DFT results

Crystal; Symmetry; Case; Method; Remark; Result
monoclinic As₂Se₃ (arsenic triselenide); C2/m; Ta interstitial; DFT-HSE06; the guest may have taken a host atom's site; shortest Ta–Se bond length, q = +3 2.50 Å
zinc-blende ZnSe; -; Ta atom occupying a Zn lattice site; DFT-r2SCAN; -; "shortest Ta–Se bond length, q = +1 2.54 Å; magnitude of the Ta displacement from its lattice site for defect charge +1 0.04 Å"